Calculated properties

Q: What does PBEsol give for the (100) Cd₃SSeTe surface in Imm2 (4.4 Å thick film)?
A: The ionisation energy is 5.36 eV.

Q: What does r²SCAN give for BaSrW₂O₈ in I4̄m2?
A: The computed maximum bandgap in the neighbourhood of the Fermi energy is 5.042 eV and the computed ε(lowest unoccupied) − ε(highest occupied) is 5.042 eV.

Task: estimate the r²SCAN result for ScZn₂ in P6₃/mmc.
Answer: density of states within about 0.4 eV of the Fermi energy 0.746 states/eV per atom

Task: estimate the GW (G₀W₀@r2SCAN) result for a thin (101̄0)-oriented layer of NaSrBi (around 7 Å in thickness, indices relative to the ordered structure's axes, outermost Sr exchanged for Ba).
Answer: computed band-gap energy 1.04 eV

Task: estimate the rVV10 result for a 2D sheet of V₂CAs₂ in R3̄m (thickness 1 layer).
Answer: heat of formation -0.28 eV atom⁻¹

Task: estimate the PBEsol result for Ag substituting for Ru (14-fold site) in Ru6GeSi5 in Pmmm (1 in 12).
Answer: substitution energy E_sub 3.28 eV

Task: estimate the MS-PBEl result for the (100) surface of RbClF in I4/mmm (7.9 Å film) (remark: doubtful: it includes the strain energy of another functional's geometry).
Answer: specific surface energy 0.27 J m⁻²

Task: estimate the rVV10 result for the point defect P_S (site 6 of 7) in GeSb₄S₇ in P2₁/m (substitution level 1/28) (remark: doubtful: the moment doesn't fit the electron count, so bands are partly filled on this k-mesh).
Answer: computed maximum bandgap in the neighbourhood of the Fermi energy 0.712 eV and computed ε(lowest unoccupied) − ε(highest occupied) 0.000 eV

Q: What does rSCAN give for the point defect P_O (next to 1 W) in hexagonal WO₃ in P6₃/mcm (substitution level 1/18)?
A: The computed maximum bandgap in the neighbourhood of the Fermi energy is 0.455 eV and the computed ε(lowest unoccupied) − ε(highest occupied) is 0.347 eV.
As measured, WO3 (P21/c) has a band gap of 2.8 eV (n-type).

Q: What does r²SCAN give for K₂BC₃N₃ in Fdd2?
A: The volume is 17.8 A^3/atom.

Task: estimate the HSE06 result for the neutral point defect V_Sc (4-fold site) in Sc₆RuCo in I4/mmm (supercell of 32 atoms).
Answer: density of states within about 0.4 eV of the Fermi energy 0.546 states/eV per atom, spin polarization P close to the Fermi level 48.22 % and highest spin magnetic moment among all atomic sites 1.598 μ_B

Q: What does r2SCAN+rVV10 give for the point defect Pb_Tl in LaPdTl in P31m (substitution level 1/9)?
A: The density of states within about 0.4 eV of the Fermi energy is 0.585 states/eV per atom.

Q: What does HSE06 give for a neutral Ca interstitial in BaCaCu2Si2 in P-3m1 (24-atom cell, from the pure elements) (remark: doubtful: it includes the strain energy of another functional's geometry)?
A: The defect formation energy is 2.88 eV.

Task: estimate the r²SCAN result for the point defect Na_Ag in AgAlS₂ in P3m1 (substitution level 1/9).
Answer: unit-cell edge length a 3.523 angstrom, c lattice constant 6.883 angstrom, doped-site bond distance d_avg, averaged over the 4 nearest neighbours 2.671 angstrom and atomic volume change ΔΩ/Ω_0 0.790 %

Task: estimate the r2SCAN+SOC result for the (100) Pd₆Au₂Ag surface in C2/m (8.4 Å thick film).
Answer: density of states within about 0.2 eV of the Fermi energy 1.286 states/eV per atom

Q: What does LDA+SOC give for the (010) PtSeTe surface in P2₁/m (3.9 Å thick film)?
A: The WF is 4.47 eV.